DFT results

crystal & space group & case & functional & vacuum work function [eV] \\
\hline
TaSiP & P4/nmm & (100) surface, 10.2 Å film & HSE06 hybrid DFT & 4.60 \\
Al$_2$Co$_3$Mo$_3$(10$\bar{1}$0) surface & R32 & slab thickness = 6.0 Å & optB88-vdW & 4.43 \\
Cu$_2$PtCo$_2$(110) surface & Immm & slab thickness = 8.4 Å & GGA-PBEsol & 5.18 \\
Al$_3$RuTa$_2$(10$\bar{1}$0) surface & P6$_3$/mmc & slab thickness = 8.8 Å & r2SCAN meta-GGA & 4.10 \\
Hf$_3$Se(100) surface & I$\bar{4}$ & slab thickness = 10.8 Å & AM05 & 2.86 \\
Sr2Ni2Sn2N & C2/m & (010) surface, 6.2 Å film & GGA-PBEsol & 3.57 \\
NiScP(010) surface & Pnma & slab thickness = 7.4 Å & GGA-PBEsol & 3.93 \\
In$_2$Ti(010) surface & Cmmm & slab thickness = 13.1 Å & BEEF-vdW & 4.09 \\
CuPd$_2$(001) surface & I4/mmm & slab thickness = 11.0 Å & HSE06 hybrid DFT & 5.10 \\
Ti3W4 & - & (0001) film, about 13 Å thick ({111} on the underlying cubic axes) & HSE06 hybrid DFT & 4.53 \\
In$_2$Rh(111) surface & Fm$\bar{3}$m & slab thickness = 10.9 Å & r2SCAN+SOC & 4.14 \\
BiAgBa(11$\bar{2}$0) surface & P$\bar{6}$m2 & slab thickness = 7.3 Å & vdW-DF2 & 3.71 \\